First-principles data

1. orthorhombic CaAg [Cmcm], (100) face, 8.1 Å slab: LDA electronic density of states near the Fermi level (within about 0.2 eV) 0.530 states/eV per atom
2. orthorhombic ZrTa<sub>2</sub>C<sub>3</sub> [Immm]: GGA-PBE electronic density of states near the Fermi level (within about 0.2 eV) 0.293 states/eV per atom
3. cubic Ag<sub>3</sub>Pt [Pm-3m], (111) face, 9.3 Å slab: r²SCAN (remark: doubtful) electronic density of states near the Fermi level (within about 0.2 eV) 0.345 states/eV per atom
4. TaReSi4 [C2/m], (110) surface, 9.0 Å film: GGA-PBE electronic density of states near the Fermi level (within about 0.2 eV) 0.420 states/eV per atom
5. hcp Cu [P63/mmc], (0001) surface, 12.6 Å film: vdW-DF-cx electronic density of states near the Fermi level (within about 0.2 eV) 0.348 states/eV per atom
6. HfWN2 [P-3m1], (10-10) surface, 5.0 Å film: GGA-PBE electronic density of states near the Fermi level (within about 0.2 eV) 0.476 states/eV per atom
7. FeSi-type PtAl, (001) face, 9.8 Å slab: r²SCAN electronic density of states near the Fermi level (within about 0.2 eV) 0.279 states/eV per atom
8. cubic gold [Fm-3m], (111) face, 7.1 Å slab: GGA-PBEsol electronic density of states near the Fermi level (within about 0.2 eV) 0.318 states/eV per atom
9. BaMn2P2 [I4/mmm], (101) surface, 3.6 Å film: GGA-PBEsol electronic density of states near the Fermi level (within about 0.2 eV) 0.902 states/eV per atom, degree of spin polarisation around E<sub>F</sub> -57.98 %, highest spin moment of any atom 2.737 μB
10. GaBi, (110) film, about 11 Å thick: GGA-PBEsol (remark: doubtful) electronic density of states near the Fermi level (within about 0.2 eV) 0.054 states/eV per atom
11. Ti<sub>2</sub>AlC MAX phase [P6<sub>3</sub>/mmc], (11-20) face, 4.6 Å slab: r²SCAN electronic density of states near the Fermi level (within about 0.2 eV) 0.743 states/eV per atom
12. C49 titanium disilicide, (001) face, 8.8 Å slab: LDA electronic density of states near the Fermi level (within about 0.2 eV) 0.344 states/eV per atom
13. cubic CuAl<sub>3</sub> [Pm-3m], (111) face, 9.0 Å slab: r²SCAN electronic density of states near the Fermi level (within about 0.2 eV) 0.353 states/eV per atom
14. Ti2ZnSi [Pmmm], (110) surface, 6.7 Å film: GGA-PBEsol electronic density of states near the Fermi level (within about 0.2 eV) 1.169 states/eV per atom
15. HfZrCN [R3m], (11-20) surface, 6.5 Å film: GGA-PBE (remark: doubtful) electronic density of states near the Fermi level (within about 0.2 eV) 0.468 states/eV per atom
16. Ti3Sn2Sb2 [C2/m], (100) surface, 13.1 Å film: GGA-PBE electronic density of states near the Fermi level (within about 0.2 eV) 1.071 states/eV per atom
17. WSiGe [Pmmn], (010) surface, 16.1 Å film: GGA-PBEsol electronic density of states near the Fermi level (within about 0.2 eV) 0.569 states/eV per atom
18. InPN2 [P3m1], sheet, 2 layers: LDA electronic density of states near the Fermi level (within about 0.2 eV) 0.222 states/eV per atom
19. hexagonal close-packed lanthanum, (0001) face, 6.0 Å slab: LDA electronic density of states near the Fermi level (within about 0.2 eV) 1.561 states/eV per atom
20. monoclinic VSnS<sub>4</sub> [C2/m]: LDA electronic density of states near the Fermi level (within about 0.2 eV) 0.500 states/eV per atom, degree of spin polarisation around E<sub>F</sub> 49.81 %, highest spin moment of any atom 0.856 μB
21. IrSn2 [Fm-3m], (111) surface, 11.0 Å film: GGA-PBEsol electronic density of states near the Fermi level (within about 0.2 eV) 0.645 states/eV per atom
22. orthorhombic CoPdGe<sub>2</sub> [Pmn2<sub>1</sub>], (100) face, 10.2 Å slab: GGA-PBE electronic density of states near the Fermi level (within about 0.2 eV) 0.499 states/eV per atom
23. monoclinic FeNi<sub>6</sub> [C2/m]: GGA-PBEsol electronic density of states near the Fermi level (within about 0.2 eV) 1.288 states/eV per atom, degree of spin polarisation around E<sub>F</sub> -72.94 %, highest spin moment of any atom 2.722 μB
24. WMoGe<sub>2</sub>Si<sub>2</sub>, (100) surface slab, around 8 Å in thickness, indices relative to the ordered structure's axes, outermost Ge exchanged for Hf: GGA-PBEsol electronic density of states near the Fermi level (within about 0.2 eV) 0.675 states/eV per atom